Calculated properties

formula & space group & system & theory & remark & result \\
\hline
the reaction CCCHCHO* → CCCHCO* + H* on Ir(100) & - & - & optB88-vdW//rev-vdW-DF2 & not checked against measurements & surface reaction energy ΔE, each adsorbate in its own cell -0.22 eV \\
In-Ga-O in the amorphous phase (In:Ga at. ratio 1:2) & - & O atom (bonded to 2 In and 1 Ga; 2.72 Å from the defect) at an O vacancy holding one H (charge -1; as H on metal; the missing O was bonded to 2 Ga; nearest metals Ga at 1.4 Å, Ga at 1.7 Å, Ga at 2.6 Å, In at 2.9 Å and In at 3.5 Å) & r2SCAN & not checked against measurements; a learned potential made the glass; metals trap two of the electrons, and in HSE06 such forms are almost never as stable as charge +1; without the cell's charged background, about 0.2 eV higher per unit of positive charge; with the core hole its sign may differ & initial-state ΔBE(O 1s) vs. the O mean in the defect-free film -0.25 eV; initial-state O 1s core-level binding energy shift relative to the same atom in the defect-free structure -0.28 eV \\
[TiO(C₅H₇O₂)₂(H₂O)] in water & - & distorted octahedral, singlet, ligand bound by 4 carbonyl O; ligand, in any protonation state: acetylacetonate & ωB97M-V/SMD//B3LYP-D4 with no outer waters & - & HOMO eigenvalue -9.026 eV; LUMO eigenvalue (state may have diffuse character) 0.088 eV; gas-to-solution transfer energy (continuum solvent model) -98.1 kJ mol⁻¹; net dipole moment 11.20 D \\
unfunctionalized RuO₂(110) & - & ordered monolayer of the amine C12H27N (R-NH2 → RNH2*, R = dodecyl), Γ = 5.1 molecules nm⁻², 2/cell & r2SCAN+rVV10 on rev-vdW-DF2 geometries & not checked against measurements; r2SCAN+rVV10's magnetism here may be an artefact & bare-substrate work function 5.60 eV \\
short-circuited metal-ferroelectric-metal capacitor of P4mm PbTiO₃(001) with SrO-terminated SrRuO₃(001) as the metal & - & 17 cation planes thick, ending in TiO2, cubic perovskite SrRuO3 strained to fit the film, abrupt single-domain model, with Nb in place of all the outermost cations at its top interface, polarized away from the top interface, reached by spontaneous reversal from the opposite polarity & r2SCAN+rVV10 & not checked against measurements; sensitive to the k-mesh; carriers spilled into the film in r2SCAN+rVV10, so barriers and fields reflect a pinned band edge, not the interface & D (mid-film) 81.0 μC cm⁻² \\
additional B atom in a-Ti₄₂Si₈N₅₀ & - & in one cell, at the most stable site, with nearby atoms N 1.43, N 1.46, Si 2.06, Ti 2.39, Ti 2.76 Å away & r2SCAN & a most stable site has a host atom moved to another place, and a lower one may have been missed; a learned potential made the glass & wavenumber of the lowest of three localised boron modes in a rigid host 506 cm^-1; frequency of the second-lowest of the three boron vibrational modes with the host held fixed 810 cm^-1; B vib. freq. (highest of 3, fixed host) 962 cm^-1 \\
low-cristobalite SiO₂(101) with 4.9 single silanol groups per square nanometre & - & reaction O-Cr(acac)2* + H2O → O-Cr(OH)(acac)* + Hacac (co-reactant's ligand exchange; following O-H* + Cr(acac)3 → O-Cr(acac)2* + Hacac; the grafted Cr is bonded to one O and one OH of the surface), 1.63 nm² surface cell & transition-state theory on HSE06-D3(BJ)//r2SCAN+rVV10 & r2SCAN+rVV10 missed its lab check on barriers; a lower path may exist; the products lie above the transition state; the saddle may be that of another motion & base-10 logarithm of the rate constant (s⁻¹) at 300 °C, with the adsorbed state as the initial state 2.6; base-10 logarithm of the rate constant (s⁻¹) at 400 °C, with the adsorbed state as the initial state 4.1 \\
monoclinic ZrO2 & P21/c & As on Zr's site, net spin 1 μB at charge 0 and 0 μB at charge -1 & r2SCAN + one-dimensional multiphonon theory with HSE06 coupling & one charge is never the lowest (negative U); depends on where the coupling is taken; such values missed their lab check badly, and real capture can be far faster & σ_n(T = 300 K) for direct multiphonon capture of an electron at a defect of charge 0 6.6e-24 cm² \\
4H-SiC & - & nearest-neighbor Al_{Si}–Al_{Si} pair, 4H polytype, charge -1, spin 1/2, on the hexagonal site of Si and the hexagonal site of Si, about Cs symmetry, nucleus: Si with 4 C at 1.85 to 1.90 Å, 3.57 Å from the atom with the most spin, mean of 4 alike & HSE06 & - & site spin magnetisation (Voronoi-cell integration) -0.002 electrons; site-projected net spin of s character (PAW sphere) -0.001 electrons; N_p↑ − N_p↓ in the atom's PAW sphere -0.003 electrons; integrated d spin density inside the atomic PAW sphere 0.002 electrons \\
α-Al2O3 & R-3c & Ta on Al's site, charge 0, spin 1, about C3 symmetry, nucleus: Ta with 6 O at 2.04 to 2.12 Å, part of the defect and with the most spin & DD-PBE0 on HSE06 geometries & transition-metal guests' couplings missed their lab check; much of the isotropic part may be the PAW potential's error; the PAW potential made test molecules' isotropic parts too large; the orbital term is left out, and may be large; the isotropic part lacks core polarization & isotropic part a_iso of the ¹⁸¹Ta hyperfine tensor -618 MHz \\
wurtzite BeO & #186 & nearest-neighbor B_{Be}–F_{O} pair, q = -2 & r2SCAN & such values missed their lab check & initial-state O 1s BE shift vs. pristine bulk (one atom, 2.5 Å from defect center) -0.42 eV; initial-state O 1s BE shift vs. pristine bulk (one atom, 2.7 Å from defect center) -2.19 eV; initial-state O 1s BE shift vs. pristine bulk (one atom, 2.8 Å from defect center) -2.69 eV; initial-state O 1s BE shift vs. pristine bulk (one atom, 2.9 Å from defect center) -1.59 eV; initial-state O 1s BE shift vs. pristine bulk (one atom, 3.0 Å from defect center) -2.19 eV; initial-state O 1s BE shift vs. the perfect crystal (avg. of 2 atoms, 3.1 Å from defect center) -1.10 eV \\
Ru₂Al₃ & #139 & lithium diffusing by the vacancy mechanism, Al-site species + V_Al pair, chemical-potential range cut off by elemental precipitation or spontaneous vacancies, stability against other compounds not imposed & optB86b-vdW on r2SCAN geometries & the same calculation in r2SCAN missed its lab check; an upper bound; diffusion in real samples may be far faster & diffusion activation energy at the equilibrium vacancy concentration under Ru-rich conditions 2.73 eV; diffusion activation energy at the equilibrium vacancy concentration under Al-rich conditions 3.84 eV \\
attack by H₂F₃⁻(aq) on the SiON model cluster Si(NH₂)₃-OSiH₃ with rupture of the Si–O bond & - & 3 additional explicit H₂O, etchant at 1 mol L⁻¹, alternative pathway (associative) rather than the lowest found & PBE0-D3(BJ)/SMD//B3LYP-D4 & this method missed its lab check & Gibbs free energy barrier at 25 °C (largest rise from the reactants or any preceding minimum) 82.9 kJ mol⁻¹ \\
Nb2N & P-31m & O migration by the interstitial mechanism, in the slowest direction, along [001] & r2SCAN+rVV10 + harmonic transition-state theory on rescaled r2SCAN geometries and vibrations & not checked against measurements & log10 diffusivity (m²/s, T = 100 °C) -43.2; log10 diffusivity (m²/s, T = 400 °C) -26.6; log10 diffusivity (m²/s, T = 800 °C) -18.9; Arrhenius activation energy E_a of diffusion at 400 °C 2.76 eV; log10 of the diffusion pre-exponential factor D_0 (m²/s) at 400 °C -5.9 \\
cleavage of the Si–O bond by aqueous HF₂⁻ in the SiF₃-OSi(OH)₃ cluster model of SiO₂ & - & 2 additional explicit H₂O, etchant at 1 mol L⁻¹, associative reaction path & PBE0-D3(BJ)/SMD//B3LYP-D4 & this method missed its lab check & relative Gibbs energy of the post-reaction complex (25 °C, separated reactants as zero) -39.2 kJ mol⁻¹ \\
B1-phase AlN with Mg occupying 25% and Sn occupying 25% of cation sites & - & unstressed, disorder represented by a single Al₂₄Mg₁₂Sn₁₂N₄₈ quasirandom cell & r2SCAN+rVV10 & - & average Bader charge of Al 2.52 e; average Bader charge of Sn 2.22 e; average Bader charge of Mg 1.72 e; average Bader charge of N -2.24 e \\